Simulation summary

BiMnSe2 in R-3m; r²SCAN+rVV10; states at the Fermi level 0.42 per eV per atom
Sc₆CuAu₅ in Cmmm, #65; r2SCAN; states at the Fermi level 0.61 per eV per atom
Zr₆RuIn₂ in P6̄2m, #189; r2SCAN; states at the Fermi level 1.10 per eV per atom
ZrZnGe in Pnma, #62; r2SCAN; states at the Fermi level 0.13 per eV per atom
K₅Bi₂F₁₂ in C2/m, #12; r2SCAN; states at the Fermi level 0.21 per eV per atom
2H-Y₂Ni₇; r2SCAN; states at the Fermi level 0.82 per eV per atom
VRhPd₂ in Pmmn, #59; r2SCAN; states at the Fermi level 0.57 per eV per atom
CaNiGe in P4/nmm, #129; r2SCAN; states at the Fermi level 0.69 per eV per atom
Ca₃RhIn₃Ge₂ in P6̄2m, #189; r2SCAN; states at the Fermi level 0.63 per eV per atom
Hf₃Zr₃GeSb₂ in P6̄2m, #189; r2SCAN; states at the Fermi level 0.33 per eV per atom
Mn₂Pt₅Zn in Pbam, #55; r2SCAN; states at the Fermi level 0.39 per eV per atom
SrLa2Zn2Ga2 in R-3m; r2SCAN; states at the Fermi level 0.20 per eV per atom
MgAu₃Zn₃ in R3̄, #148; r2SCAN; states at the Fermi level 0.25 per eV per atom
Ta₆Nb₂Au in C2/m, #12; r2SCAN; states at the Fermi level 0.79 per eV per atom
Pd3AuAs8 in R-3; r2SCAN; states at the Fermi level 0.32 per eV per atom
Sc₄RhAg₂In in R3̄m, #166; r2SCAN; states at the Fermi level 0.65 per eV per atom